Computed values

With PET-OMat-S (machine-learned potential), we obtain for YFe$_{2}$BSi [I4mm, no. 107] a G$_{H}$ of 67.55 GPa, a modulus of elasticity (Hill average) of 170.8 GPa, a C11 of 214.5 GPa, a C12 of 67.01 GPa, a C13 of 103.1 GPa and a C33 of 130.1 GPa.

With MACE-MPA-0 (machine-learned potential), we obtain for the Gd-Rh-In compound Gd$_{4}$RhIn [F$\bar{4}$3m, no. 216] a G$_{H}$ of 27.55 GPa, a modulus of elasticity (Hill average) of 71.52 GPa, a C11 of 94.54 GPa, a C12 of 41.22 GPa, a C44 of 28.16 GPa and a Poisson's ratio from the Hill-averaged bulk and shear moduli of 0.298.

Calculations on the tantalum niobium tungsten carbide Ta$_{2}$NbWC$_{4}$ [P4mm, no. 99] with PET-OMAD-S (machine-learned potential) yield a G$_{H}$ of 140.1 GPa, a modulus of elasticity (Hill average) of 365.3 GPa, a C11 of 492.6 GPa, a C12 of 289.9 GPa, a C13 of 145.9 GPa and a C33 of 639.6 GPa.

Calculations on Be$_{2}$GeSiAsP$_{3}$ [P1, no. 1] with MACE-MPA-0+D3(BJ) (machine-learned potential) yield a G$_{H}$ of 51.17 GPa, a modulus of elasticity (Hill average) of 130.4 GPa, a maximum phonon frequency at Γ (simulation cell) of 582.5 cm⁻¹, a mixing energy relative to Be$_{2}$GeSiP$_{4}$ and Be$_{2}$GeSiAs$_{4}$ in the I$\bar{4}$ structure of 0.704 meV atom⁻¹, a Poisson's ratio from the Hill-averaged bulk and shear moduli of 0.275 and an isotropic aggregate V$_{P}$ of 6.892 km s⁻¹.

Calculations on the barium calcium iron oxide Ba$_{2}$CaFeO$_{6}$ [Fm$\bar{3}$m, no. 225] with MACE-MPA-0 (machine-learned potential) yield a G$_{H}$ of 43.22 GPa, a modulus of elasticity (Hill average) of 112.4 GPa, a C11 of 150.8 GPa, a C12 of 65.72 GPa, a C44 of 43.69 GPa and a Poisson's ratio from the Hill-averaged bulk and shear moduli of 0.301.

With PET-MAD-S 1.6 (machine-learned potential), we obtain for Mg5STe4 [Imm2] a G$_{H}$ of 14.17 GPa, a modulus of elasticity (Hill average) of 37.84 GPa, a maximum phonon frequency at Γ (simulation cell) of 339.9 cm⁻¹, a Poisson's ratio from the Hill-averaged bulk and shear moduli of 0.335, an isotropic aggregate V$_{P}$ of 4.020 km s⁻¹ and a v$_{t}$ (polycrystal) of 2.001 km s⁻¹.

With PET-MAD-S 1.6 (machine-learned potential), we obtain for CaCdC$_{4}$N$_{4}$S$_{4}$ [C2, no. 5] a G$_{H}$ of 6.13 GPa, a modulus of elasticity (Hill average) of 15.61 GPa, a maximum phonon frequency at Γ (simulation cell) of 1955 cm⁻¹, a Poisson's ratio from the Hill-averaged bulk and shear moduli of 0.274, an isotropic aggregate V$_{P}$ of 2.921 km s⁻¹ and a v$_{t}$ (polycrystal) of 1.631 km s⁻¹.

Calculations on Sr$_{2}$Li$_{3}$AgAl$_{2}$Se$_{8}$ [P2, no. 3] with SevenNet-0 (machine-learned potential) (remark: doubtful) yield a G$_{H}$ of 10.73 GPa, a modulus of elasticity (Hill average) of 28.61 GPa, a maximum phonon frequency at Γ (simulation cell) of 337.2 cm⁻¹, a mixing energy relative to SrAg$_{2}$AlSe$_{4}$ and SrLi$_{2}$AlSe$_{4}$ in the I222 structure of -2.891 meV atom⁻¹, a Poisson's ratio from the Hill-averaged bulk and shear moduli of 0.334 and an isotropic aggregate V$_{P}$ of 3.249 km s⁻¹.

With PET-OMAD-S (machine-learned potential), we obtain for IrPd$_{3}$Ge$_{2}$Si$_{2}$ [Pm, no. 6] a G$_{H}$ of 59.37 GPa, a modulus of elasticity (Hill average) of 158.6 GPa and a Poisson's ratio from the Hill-averaged bulk and shear moduli of 0.335.

With PET-OMat-S (machine-learned potential), we obtain for the tin selenide Sn$_{5}$Se$_{7}$ [C2/m, no. 12] a G$_{H}$ of 11.71 GPa, a modulus of elasticity (Hill average) of 29.15 GPa and a Poisson's ratio from the Hill-averaged bulk and shear moduli of 0.244.

Calculations on the scandium indium manganese selenide ScInMnSe$_{3}$ [Cmcm, no. 63] with PET-OMat-S (machine-learned potential) (remark: not the ground state) yield a G$_{H}$ of 11.11 GPa, a modulus of elasticity (Hill average) of 29.33 GPa, a Poisson's ratio from the Hill-averaged bulk and shear moduli of 0.320, an isotropic aggregate V$_{P}$ of 2.922 km s⁻¹, a v$_{t}$ (polycrystal) of 1.502 km s⁻¹ and a Debye temperature from elastic constants of 170.4 K.

With N12, we obtain for the strontium oxide Sr$_{4}$O$_{3}$ [P$\bar{4}$3m, no. 215] a G$_{H}$ of 14.15 GPa, a modulus of elasticity (Hill average) of 38.37 GPa, a C11 of 53.08 GPa, a C12 of 39.77 GPa, a C44 of 23.34 GPa and a Poisson's ratio from the Hill-averaged bulk and shear moduli of 0.355.